We ran DFT-r2SCAN on a (100)-oriented NiMn₂Te₄ surface (space group Fd-3m) and found that its surface energy is 0.38 J/m2.
We ran r2SCAN+rVV10 on a (101)-oriented orthorhombic tungsten hexafluoride surface and found that its surface energy is 0.13 J/m2.
When a (001)-oriented Pb₂UO₂(PO₄)₂ surface (space group P-1) is calculated with DFT-r2SCAN, the surface energy is 0.37 J/m2.
We ran DFT-r2SCAN on the (111) surface of ReNi7 (space group Fm-3m) and found that its surface energy is 2.22 J/m2.
When a (101)-oriented CaNi₅Si₂ surface (space group I4/mmm) (spin-restricted) is calculated with DFT-r2SCAN, the surface energy is 1.27 J/m2.
We ran DFT-r2SCAN on a (011)-oriented Mg₃Fe₃(PO₄)₄ surface (space group P1) and found that its surface energy is 0.61 J/m2.
We ran r2SCAN+rVV10 on a (011)-oriented TlWSbO₆ surface (space group Ima2) and found that its surface energy is 0.93 J/m2.
We ran DFT-r2SCAN on a (11-22)-oriented Al₂BP₃O₁₂ surface (space group P6₃/m) and found that its surface energy is 1.16 J/m2.